Simulation summary

| compound | case | method | remark | log10 of the net turnover frequency in s⁻¹ at 150 °C, neglecting competing reactions | log10 of the net turnover frequency in s⁻¹ at 250 °C, neglecting competing reactions | log10 of the net turnover frequency in s⁻¹ at 350 °C, neglecting competing reactions |
|---|---|---|---|---|---|---|
| amorphous SiO2 with 4.1 OH/nm² | reaction O-H* + Ru(EtCp)2 → O-Ru(EtCp)* + EtCpH (Ru(EtCp)2 = bis(ethylcyclopentadienyl)ruthenium) at a full inhibitor layer of dichlorodimethylsilane (bound by SiMe2Cl2 + H* → SiC2H6Cl* + HCl; 2.8 per nm²), less one molecule per cell,, 1.45 nm² cell, gas at 10 Pa | transition-state theory on r2SCAN+rVV10 | not checked against measurements; one patch of a glass that a learned potential made; the slab has a lower form; with estimated vibrations | -24.2 | -20.2 | -17.5 |